Computed values

formula; symmetry; system; method; remark; lowest thermodynamically stable charge state [e]
alpha-beryllium oxide; -; Ce on the Be site; DD-RSH-CAM; "a charge may not be stable; not checked against measurements"; -4
trigonal yttrium oxyfluoride; -; C on the Y site; r2SCAN with HSE06 band edges; "the carriers may be the host's own; a charge may not be stable; this method missed its lab check"; -5
magnesium aluminate spinel; #227; Bi on the Mg site; HSE06; -; -1
cubic Al₃InP₄; #215; Sb on the In site, ordered alloy; r2SCAN with HSE06 band edges; a charge may not be stable; -1